Al (Fm-3m), in uniaxial strain normal to (111), lateral lattice held by r2SCAN → distance between the Al-Al neighbours that the load stretches most (at 0% tensile strain) 2.820 Å, distance between the Al-Al neighbours that the load stretches most (at 1.2% tensile strain) 2.843 Å, distance between the Al-Al neighbours that the load stretches most (at 3% tensile strain) 2.877 Å, distance between the Al-Al neighbours that the load stretches most (at 6% tensile strain) 2.934 Å, distance between the Al-Al neighbours that the load stretches most (at 9% tensile strain) 2.992 Å, distance between the Al-Al neighbours that the load stretches most (at 12% tensile strain) 3.050 Å